First-principles data

Formula  Theory  Remark  Frequency per pathway of exchange descent at the step edge at 25 °C [s⁻¹]  Frequency per pathway of exchange descent at the step edge at 100 °C [s⁻¹]  Frequency per pathway of exchange descent at the step edge at 250 °C [s⁻¹]  Frequency per pathway of exchange descent at the step edge at 400 °C [s⁻¹]
lone Mn adatom on stepped Ru(0001) at the B step (triangular microfacet)  transition-state theory on PBEsol  the same calculation in r2SCAN+rVV10 missed its lab check on barriers; the search for paths was incomplete; a saddle lies slightly off the traced path; the prefactor is assumed, and may be tenfold off  0.0014  1.6  5100  440000